DFT results

compound & space group & case & theory & remark & result \\
\hline
monoclinic Pt$_2$Ni$_2$GeSi$_3$ & Pm, No. 6 & - & LAK & - & electronic density of states near the Fermi level (within about 0.2 eV) 0.314 states/eV per atom \\
ZrTi3Si2Ge2 & Pm & - & r2SCAN & - & electronic density of states near the Fermi level (within about 0.2 eV) 0.399 states/eV per atom \\
orthorhombic ZrTiSiGe & Pmm2, No. 25 & +3% uniaxial strain along [100] & PBEsol & - & electronic density of states near the Fermi level (within about 0.2 eV) 0.546 states/eV per atom; average Fermi velocity 3.682 10⁵ m/s; ΔE vs. the undeformed cell 6.594 meV/atom; uniaxial stress σ (positive in tension) 4.049 GPa \\
monoclinic HfTi$_3$Si$_4$ & Pm, No. 6 & -1.5% uniaxial strain along [100] & PBEsol & - & electronic density of states near the Fermi level (within about 0.2 eV) 0.279 states/eV per atom; ΔE vs. the undeformed cell 3.161 meV/atom; uniaxial stress σ (positive in tension) -4.412 GPa \\
orthorhombic RuCoPtSi$_6$ & Imm2, No. 44 & -1% biaxial strain in the (100) plane & PBE & - & electronic density of states near the Fermi level (within about 0.2 eV) 0.350 states/eV per atom; ΔE vs. the undeformed cell 1.776 meV/atom; ⟨σ$_∥$⟩ (tension positive) -1.914 GPa \\
trigonal AuCu$_2$ & P$\bar{3}$m1, No. 164 & -3% uniaxial strain along [0001] & revPBE & - & electronic density of states near the Fermi level (within about 0.2 eV) 0.287 states/eV per atom; average Fermi velocity 10.92 10⁵ m/s; uniaxial stress σ (positive in tension) -4.568 GPa \\
hexagonal bismuth monoselenide (BiSe) & P6$_3$/mmc, No. 194 & on the lattice of InSe & PBEsol & doubtful & electronic density of states near the Fermi level (within about 0.2 eV) 0.519 states/eV per atom; average Fermi velocity 7.126 10⁵ m/s \\
Nb2CO & P-6m2 & at 15 GPa & LAK & - & electronic density of states near the Fermi level (within about 0.2 eV) 0.095 states/eV per atom \\